Calculated properties

| Crystal | Case | Method | Remark | Result |
|---|---|---|---|---|
| gaseous [InI3]2 | name: indium triiodide dimer | ωB97M-V//ωB97X-D3(BJ) | not checked against measurements; probably a little low, as the bonds to iodine come out too short | vertical electron affinity 1.47 eV; anion vertical detachment energy 3.72 eV |
| gaseous FeCp(NH2) | name: amido(cyclopentadienyl)iron | ωB97M-V//ωB97X-D3(BJ) | not checked against measurements | vertical electron affinity 0.43 eV; adiabatic electron affinity 0.57 eV; anion vertical detachment energy 0.71 eV |
| gaseous MoF5Cl | name: chloropentafluoromolybdenum | CCSD(T)//ωB97X-D3(BJ) | not checked against measurements; a large triples correction | vertical electron affinity 3.94 eV; adiabatic electron affinity 4.39 eV; anion vertical detachment energy 4.67 eV |
| gaseous SnF2I | name: difluoroiodotin | B2GP-PLYP-D3(BJ)//ωB97X-D3(BJ) | not checked against measurements; probably a little low, as the bonds to iodine come out too short | vertical electron affinity 3.35 eV; anion vertical detachment energy 4.26 eV |
| gaseous MoCl3(NH2) | name: amidotrichloromolybdenum | CCSD(T)//ωB97X-D3(BJ) | not checked against measurements; spin-contaminated | vertical electron affinity 1.48 eV |
| gaseous Re(O)Me | name: methyloxorhenium | PBE0-D3(BJ)//ωB97X-D3(BJ) | not checked against measurements | vertical electron affinity 1.06 eV |
| gaseous Mo(iPrCp)2 | name: bis(isopropylcyclopentadienyl)molybdenum | ωB97M-V//ωB97X-D3(BJ) | not checked against measurements | vertical electron affinity 0.36 eV; adiabatic electron affinity 0.51 eV; anion vertical detachment energy 0.63 eV |
| gaseous SeI2 | name: selenium diiodide | CCSD(T)//ωB97X-D3(BJ) | not checked against measurements; probably a little low, as the bonds to iodine come out too short | vertical electron affinity 1.35 eV; anion vertical detachment energy 3.19 eV |
| gaseous NiF3 | name: nickel trifluoride | PBE0-D3(BJ)//ωB97X-D3(BJ) | not checked against measurements | vertical electron affinity 4.17 eV; adiabatic electron affinity 4.57 eV; anion vertical detachment energy 5.09 eV |
| gaseous AlH2Br | name: bromodihydridoaluminium | PBE0-D3(BJ)//ωB97X-D3(BJ) | not checked against measurements | vertical electron affinity 0.31 eV; adiabatic electron affinity 0.83 eV; anion vertical detachment energy 1.69 eV |
| gaseous PtH | name: platinum monohydride | r2SCAN-D4//ωB97X-D3(BJ) | not checked against measurements; includes a large, rough spin-orbit shift | vertical electron affinity 1.50 eV; adiabatic electron affinity 1.50 eV; anion vertical detachment energy 1.50 eV |
| gaseous NiI(NH2) | name: amidoiodonickel | PBE0-D3(BJ)//ωB97X-D3(BJ) | not checked against measurements; probably a little low, as the bonds to iodine come out too short | vertical electron affinity 2.02 eV; anion vertical detachment energy 2.09 eV |
| gaseous SiCl2 | name: silicon dichloride | PBE0-D3(BJ)//ωB97X-D3(BJ) | not checked against measurements | vertical electron affinity 1.04 eV; anion vertical detachment energy 1.52 eV |
| gaseous Ir(Me-amd) | name: (N,N'-dimethylacetamidinato)iridium | B2GP-PLYP-D3(BJ)//ωB97X-D3(BJ) | not checked against measurements; spin-contaminated | vertical electron affinity 0.19 eV; adiabatic electron affinity (the anion is rearranged) 0.63 eV; anion vertical detachment energy (the anion is rearranged) 1.35 eV |
| gaseous SiHI | name: iodosilylene | B2GP-PLYP-D3(BJ)//ωB97X-D3(BJ) | not checked against measurements | vertical electron affinity 1.24 eV; adiabatic electron affinity 1.45 eV; anion vertical detachment energy 1.51 eV |
| gaseous SbI3 | name: antimony triiodide | r2SCAN-D4//ωB97X-D3(BJ) | not checked against measurements; probably a little low, as the bonds to iodine come out too short | vertical electron affinity 1.10 eV; anion vertical detachment energy 3.36 eV |
| gaseous ReI5 | name: rhenium pentaiodide | ωB97M-V//ωB97X-D3(BJ) | not checked against measurements; far from the other functionals; probably a little low, as the bonds to iodine come out too short | vertical electron affinity 3.46 eV |
| gaseous RhBr | name: rhodium monobromide | CCSD(T)//ωB97X-D3(BJ) | not checked against measurements; spin-contaminated | vertical electron affinity 1.57 eV; adiabatic electron affinity 1.64 eV; anion vertical detachment energy 1.64 eV |
| gaseous CrO2F | name: fluorodioxochromium | ωB97M-V//ωB97X-D3(BJ) | not checked against measurements; the double hybrid and the other functionals disagree | vertical electron affinity 2.83 eV; adiabatic electron affinity 3.29 eV |
| gaseous ZrCl3I | name: trichloroiodozirconium | r2SCAN-D4//ωB97X-D3(BJ) | not checked against measurements; probably a little low, as the bonds to iodine come out too short | vertical electron affinity 1.14 eV; anion vertical detachment energy 2.04 eV |
| gaseous PdBr | name: palladium monobromide | ωB97M-V//ωB97X-D3(BJ) | not checked against measurements | vertical electron affinity 2.03 eV; adiabatic electron affinity 2.07 eV; anion vertical detachment energy 2.08 eV |
| gaseous MoBr | name: molybdenum monobromide | ωB97M-V//ωB97X-D3(BJ) | not checked against measurements | vertical electron affinity 1.05 eV; adiabatic electron affinity 1.24 eV; anion vertical detachment energy 1.38 eV |
| gaseous WI3 | name: tungsten triiodide | B2GP-PLYP-D3(BJ)//ωB97X-D3(BJ) | not checked against measurements; probably a little low, as the bonds to iodine come out too short | vertical electron affinity 1.81 eV; anion vertical detachment energy 2.52 eV |
| gaseous [GaI3]2 | name: gallium triiodide dimer | PBE0-D3(BJ)//ωB97X-D3(BJ) | not checked against measurements; probably a little low, as the bonds to iodine come out too short | vertical electron affinity 1.77 eV; anion vertical detachment energy (the anion is rearranged) 4.23 eV |
| gaseous InHI | name: hydridoiodoindium | PBE0-D3(BJ)//ωB97X-D3(BJ) | not checked against measurements; probably a little low, as the bonds to iodine come out too short | vertical electron affinity 1.65 eV; anion vertical detachment energy 2.46 eV |
| gaseous InHI2 | name: hydridodiiodoindium | B2GP-PLYP-D3(BJ)//ωB97X-D3(BJ) | not checked against measurements; probably a little low, as the bonds to iodine come out too short | vertical electron affinity 0.58 eV; anion vertical detachment energy 2.60 eV |
| gaseous TaS | name: tantalum monosulfide | B2GP-PLYP-D3(BJ)//ωB97X-D3(BJ) | not checked against measurements; includes a large, rough spin-orbit shift; a ground state's spin is unsure; spin-contaminated | vertical electron affinity 0.88 eV |
| gaseous Rh(C2H4) | name: (ethylene)rhodium | ωB97M-V//ωB97X-D3(BJ) | not checked against measurements; spin-contaminated | vertical electron affinity 0.27 eV; adiabatic electron affinity 0.30 eV; anion vertical detachment energy 0.30 eV |
| gaseous Al(CF3) | name: (trifluoromethyl)aluminium | ωB97M-V//ωB97X-D3(BJ) | not checked against measurements | vertical electron affinity 0.42 eV; adiabatic electron affinity 0.51 eV; anion vertical detachment energy 0.55 eV |
| gaseous MoCl(CO) | name: carbonylchloromolybdenum | ωB97M-V//ωB97X-D3(BJ) | not checked against measurements; an electronic state is unsure | vertical electron affinity 1.13 eV |
| gaseous InOI | name: iodooxoindium | r2SCAN-D4//ωB97X-D3(BJ) | not checked against measurements; probably a little low, as the bonds to iodine come out too short | vertical electron affinity 1.07 eV; anion vertical detachment energy 3.01 eV |
| gaseous MoEt | name: ethylmolybdenum | B2GP-PLYP-D3(BJ)//ωB97X-D3(BJ) | not checked against measurements; spin-contaminated | vertical electron affinity 0.41 eV; adiabatic electron affinity 0.43 eV; anion vertical detachment energy 0.43 eV |